Crystal, Space group, System, Theory, Remark, Result
hexagonal Sc2AsSe, P6_3/mmc, -, SCAN, -, calculated electronic band gap 0.00 eV
tetragonal ordered MgS0.5Te0.5, I-42d, -, HSE, doubtful: it includes the strain energy of another functional's geometry, enthalpy of formation -1.26 eV/atom
TaW4Nb, Cmm2, -, MACE-MPA-0 (machine-learned potential), -, GH 103.8 GPa; VRH-averaged elastic modulus E 278.6 GPa; isotropic Poisson ratio (VRH) 0.342; vL (polycrystal) 5.090 km/s; shear sound speed (polycrystalline) 2.496 km/s; Debye temperature (elastic) 326.1 K
trigonal ordered Sn0.25Ge0.125Si0.625, P3m1, -, HISS+SOC, doubtful, calculated smallest direct gap 0.431 eV
hexagonal lanthanum scandate (LaScO3), P-6m2, -, GGA-PBEsol, -, elastic constant C13 51.89 GPa; elastic constant C33 343.6 GPa; elastic constant C44 23.90 GPa; isotropic Poisson ratio (VRH) 0.355; vL (polycrystal) 6.286 km/s; shear sound speed (polycrystalline) 2.980 km/s
orthorhombic Ca2InPN4, Pmn2_1, -, r²SCAN+D4, -, lowest Γ-point phonon frequency excluding acoustic modes (imaginary reported as negative) 78.19 1/cm; average high-frequency dielectric constant 5.220; direction-averaged n(0) 2.285
MgCd2HgS4, Pm, -1.2% uniaxial strain along [001], r²SCAN, -, ε(0) 10.1
tetragonal LaAu2In2, I4/mmm, -, PET-OMat-S (machine-learned potential), -, enthalpy of formation -0.59 eV/atom
orthorhombic Mg2Cu3In, Cmmm, -, PET-OMat-S (machine-learned potential), -, bulk modulus 75 GPa
cubic CuGa7, Fm-3m, -, HSE, without LO-TO splitting, ω_max(Γ) 180 1/cm
orthorhombic Pt2PdSi, Fmmm, -, LDA, -, electronic density of states near the Fermi level (within about 0.2 eV) 0.252 states/eV per atom
Sc3AgGa2, P4/mmm, -, HSE, -, atomic volume 19.3 A^3/atom